| Formula | Case | Theory | Remark | Desorption energy (E$_{des}$) of the etch product [eV] |
|---|---|---|---|---|
| chlorine-terminated m-HfO$_{2}$(-111) with a Cl surface density of 9.2 nm⁻² | reaction Hf(OH)3* + Cl* → Hf vacancy + HfCl(OH)3(g) at a top Hf atom (originally bonded to 4 O and 3 Cl), simulation cell with a 1.31 nm² cross-section parallel to the surface | r2SCAN+rVV10 | not checked against measurements; a state may be metastable; includes the strain of a crowded layer; may include a rearrangement of the surface | 3.88 |